Calculated properties

We ran rev-vdW-DF2 on a neutral missing Ga atom in Zr$_4$IrGa (#97) (supercell of 24 atoms) and found that its DOS near E$_F$ (about ±0.4 eV) is 1.128 states/eV per atom. When Ge incorporated on the Si sublattice in LaV$_2$Si$_2$C (#123) (substituted fraction x = 1/8) is calculated with r2SCAN+SOC, the DOS near E$_F$ (about ±0.4 eV) is 0.615 states/eV per atom.